First-principles data

Task: estimate the HSE06 on r2SCAN+rVV10 geometries result for a free-standing (110) slab of tetragonal (P42/nmc) Hf0.5Zr0.5O2 with 6 cation layers (indexed on a 3.6 × 3.6 × 5.2 Å cell, Hf and Zr in alternate planes, with 1 H2O taken up on each face per 26 Å² cell) (remark: the same calculation in r2SCAN+rVV10 missed its lab check; it may have no barrier to the lower form; only metastable).
Answer: surface energy (mean of both faces, relative to the crystal and free H2O at 0 K) 0.75 J/m² and energy change from the bare film (per H2O taken up, negative if favorable) -1.741 eV